Simulation summary

With r2SCAN molecular dynamics, we obtain for the recoil ejection of GeHSiCl3 from the surface of H-terminated Si$_{0.5}$Ge$_{0.5}$(100)-(2×1) (one H per dimer atom) after addition of 3.3 HCl per nm² (9.963 eV outward normal kick, whole GeHSiCl$_3$ moiety, anchored by 1 Ge-Ge and 1 Ge-Si back-bonds, Ge 3.46 Å below the highest atom, 1.22 nm² cell, 0 K, 1 trajectory) a restoring force on the GeHSiCl$_3$ group at t = 178.99 fs of 0.15 eV/Å.